Computed values

Within TASK, neutral V<sub>Li</sub> (site 4 of 6) in lithium orthotantalate [P2/c, #13] (simulation box of 48 atoms) is found to have a net μ<sub>spin</sub> per cell of 1 Bohr magnetons and a largest atomic spin magnetic moment of 0.360 Bohr magnetons.
Within HISS, the (110) surface of SrAsH [P21/m] (15.8 Å film) (remark: doubtful: it includes the strain energy of another functional's geometry) is found to have a surface energy of 0.34 J m⁻².
Se<sub>Te</sub> (site 2 of 4) in Hg<sub>3</sub>Cd<sub>3</sub>S<sub>2</sub>Te<sub>4</sub> [Pm, #6] (sublattice concentration 1/8) was studied in DFT-HSE06, where its substitutional energy equals -0.18 eV.
A (010) surface slab of ordered Mg<sub>0.5</sub>Hg<sub>0.5</sub>S (~9 Å thick, indexed on the ordered crystal's axes, outermost Hg replaced by Pb) was studied in DFT-PBEsol, where its mean nearest-neighbour distance equals 2.422 Å, its thickness between the outermost atoms equals 9.891 Å and its nearest-neighbour separation between a substitutional atom and the host film equals 2.642 Å.